| Crystal | Space group | Case | Functional | Remark | Result |
|---|---|---|---|---|---|
| 2H-aluminum nitride | - | W-on-Al substitution (WAl), charge -1, spin 2, about Cs symmetry, nucleus: Al with 4 N at 1.83 to 1.90 Å, 3.32 Å from the atom with the most spin, mean of 2 alike | hybrid DFT (HSE06) | sensitive to the k-mesh | ²⁷Al quadrupolar coupling constant -3.67 MHz; quadrupolar asymmetry parameter η$_{Q}$ 0.58; atomic spin population (Voronoi partitioning) 0.024 electrons; local s-channel spin population (PAW-sphere projection) 0.004 electrons; p contribution to the site's PAW-sphere spin magnetisation 0.005 electrons; integrated d spin density inside the atomic PAW sphere 0.005 electrons |
| reactant complex of the gas-phase reaction HfCp2Cl2 + Si(NH2)4 → Hf(NH2)CpCl2 + Si(NH2)3(cyclo[CHCHCHCHCH]) | - | singlet; second reactant: a molecular model of an amino group; surface modeled: silicon nitride | PW6B95-D3(BJ)//ωB97X-D3(BJ) | not checked against measurements | ΔH(298 K) relative to separated reactants -35.5 kJ/mol |
| tetragonal Al$_{3}$Ru$_{2}$ | I4/mmm | Os$_{2}$Al$_{3}$-type, uniaxial tension along [110], other stress components relaxed | DFT (r2SCAN) | past the first instability in r2SCAN | interatomic distance of the most elongated Ru-Al neighbor pair at 10% strain in tension 2.695 angstrom; interatomic distance of the most elongated Ru-Al neighbor pair at 12.5% strain in tension 2.745 angstrom; interatomic distance of the most elongated Ru-Al neighbor pair at 15% strain in tension 2.796 angstrom; interatomic distance of the most elongated Ru-Al neighbor pair at 17.5% strain in tension 2.846 angstrom; interatomic distance of the most elongated Ru-Al neighbor pair at 20% strain in tension 2.897 angstrom; interatomic distance of the most elongated Ru-Al neighbor pair at 22.5% strain in tension 2.947 angstrom |
| 3C-silicon carbide | F$\bar{4}$3m | Ag-on-Si substitution (AgSi), total magnetic moment 2 μB for q = +1 and 3 μB for q = 0 | DFT (r2SCAN) | such values missed their lab check | emission bandwidth at 0 K for electron capture by a center of charge +1 0.29 eV |
| otherwise Cl-covered Ge(001)-2×1 | - | reaction SiHCl3(g) → SiCl3* + H* (dissociative adsorption) at the two atoms of one dimer (bare Ge and bare Ge), 2.56 nm² cell | RPBE//r²SCAN+rVV10 | r2SCAN+rVV10 missed its lab check on barriers | E$_{a}$ (relative to the adsorbed state) 1.24 eV; E$_{TS}$ relative to separated reactants 1.36 eV; backward reaction barrier 1.57 eV; overall reaction barrier, maximum energy rise from any state to a subsequent state 1.36 eV |
| antipolar orthorhombic (Pbca) ZrO$_{2}$ doped with 6.25 cat.% Er, charge-compensated by oxygen vacancies on 1.56% of the O sites | - | in-plane cell vectors of the polar phase's (001) plane scaled by +2% biaxial strain, own orientation of lowest energy, one special quasi-random Zr$_{30}$Er$_{2}$O$_{63}$ cell | r²SCAN+rVV10 | - | V/N$_{cation}$ 34.64 Å^3; average biaxial film stress σ$_{f}$ (compressive negative) 6.5 GPa |
| cubic aluminum antimonide (AlSb) | F$\bar{4}$3m | [110] tensile deformation with full transverse and shear relaxation | DFT (r2SCAN) | - | minimum acoustic wave modulus ρv_min² (20% strain in tension) 5.4 GPa |
| extra Ba atom in porous organosilicate glass (SiCOH) with two methyl groups to three Si | - | midgap Fermi level | r²SCAN+rVV10 on r²SCAN geometries | not checked against measurements; the glass is a bond-switching model | most stable charge state 2 e |
| α-cristobalite SiO$_{2}$(101) at a hydroxyl coverage of 4.9 nm⁻² (one OH per silanol Si) | - | reaction O-SiH2(NEt2)* + NH2 → O-SiH2(NEtCHMe)* + NH3 (hydrogen abstraction by a radical; following O-H* + SiH2(NEt2)2 → O-SiH2(NEt2)* + HNEt2; the grafted Si is bonded to one O of the surface), computational cell spanning 1.63 nm^2 | HSE06-D3(BJ)//r²SCAN+rVV10 with a CCSD(T) cluster correction | not checked against measurements | reactant adsorption energy (negative if bound) -0.39 eV |
| bare (0001) surface of β-Si$_{3}$N$_{4}$ in a reconstructed form | - | one impact of a neutral 15 eV Ar atom, impinging along the normal, 0.1 Å from the highest Si atom, its line 0.10 Å from an Si 0.6 Å down from the top and 1.66 Å from an N at the top, 0 K slab | r²SCAN molecular dynamics | one trajectory, not a mean | maximum depth d$_{max}$ of Ar below the topmost host atom (negative above it) -0.76 angstrom; closest-approach distance r$_{min}$ of the projectile to any nitrogen atom 2.14 angstrom; closest-approach distance r$_{min}$ of the projectile to any silicon atom 1.62 angstrom; energy of the most energetic Si recoil in the target 3.83 eV; energy of the most energetic N recoil in the target 1.83 eV |
| gas-phase oxidative addition of HI to IrCl₃ to form IrHCl₃I | - | - | ωB97X-D3(BJ) | - | distance in the product between the formerly bonded I and H atoms 2.98 angstrom; Mayer bond index for the cleaved I-H bond in the product 0.00; r_Ir–I (new bond, product geometry) 2.62 angstrom; product Mayer bond order for the newly created Ir–I bond 0.60; r_Ir–H (new bond, product geometry) 1.52 angstrom; product Mayer bond order for the newly created Ir–H bond 0.95 |
| amorphous In-Ga-Zn oxide (In:Ga:Zn = 2:1:3) | - | Zn atom (with a share of the trapped electrons; neighbours O at 1.95, 2.02 and 2.03 Å; nearest metal Ga at 2.53 Å; 1.72 Å from the defect) at an O vacancy (charge 0; the missing O was bonded to 1 Ga and 3 Zn; nearest metals Ga at 1.6 Å, Zn at 1.7 Å, Zn at 1.9 Å, Zn at 2.4 Å and Zn at 3.4 Å) | DFT (r2SCAN) | not checked against measurements; a learned potential made the glass; with the core hole its sign may differ | Zn 1s binding energy shift without final-state effects, relative to the Zn average in the defect-free film 0.69 eV; initial-state Zn 1s core-level binding energy shift relative to the same atom in the defect-free structure 1.03 eV |
| clean Co(0001) | - | C atom (bonded to 2 H and 2 C; one of 2 alike) of intact adsorbed tricarbonyl(1,3-cyclohexadiene)ruthenium, adsorbed at a surface density of 1.19 × 10¹⁴ per cm² | PBEsol ΔSCF on r²SCAN+rVV10 geometries | its lab check passed, but had no case like this; the hole is probably overscreened in this small cell; a charge-transfer final state, so the main line may lie higher | C 1s core-level binding energy (CLBE, Fermi-level reference, aligned to one measured peak) 284.81 eV |
| hydroxylated monoclinic HfO2(-111), with 2.3 terminal OH and 2.3 bridging OH per nm² | - | C atom (in C6H17HfN3; bonded to 3 H and N; one of 5 alike) of the adsorbed product of the step O-Hf(NMe2)3* + O → O-Hf(NMe2)2(NMeCH2)* + OH (earlier: Hf(NMe2)4 binds at O-H and loses NMe2 as HNMe2), coverage 0.76 per nm² | r²SCAN on r²SCAN+rVV10 geometries | the product may have lower forms | net Bader charge of the carbon atom in the ground state 0.34 e; Bader charge of C with the core hole (hole charge included) -0.76 e; number of electrons gained by the adsorbate on core-hole formation from Bader analysis, which overestimates the charge transfer 0.18; initial-state C 1s CLS range over like atoms (max − min) 0.25 eV |
| amorphous Al2O3 on amorphous InGaZnO4 | - | O atom (bonded to 3 Al at 1.77 to 1.95 Å; 2.9 Å from the defect's centre; 2.7 Å into the amorphous Al2O3 from the interface) at an O vacancy with added S (charge 0; 5.3 Å into the amorphous Al2O3 from the interface) in a stack | HSE06 ΔSCF | atoms' shifts narrowly missed their lab check; one small model of the interface | O 1s binding energy shift with respect to the same atom without the defect -0.23 eV |
| Er-doped polar orthorhombic Hf$_{0.5}$Zr$_{0.5}$O$_{2}$ (Pca2₁) with Er on 6.25% of cation sites and charge-compensating vacancies on 1.56% of O sites | - | uniform cation-plane-crossing switching path through Pbcm (oxygen crosses), (111) film, ε$_{biax}$ = 0%, one quasirandom Hf$_{15}$Zr$_{15}$Er$_{2}$O$_{63}$ cell | r²SCAN+rVV10 | this method missed its lab check; real films switch at far lower fields | intrinsic coercive field from the maximum slope of the switching path, forward 18.0 MV/cm; intrinsic coercive field from max. dE/dP along the path, backward switching 16.4 MV/cm |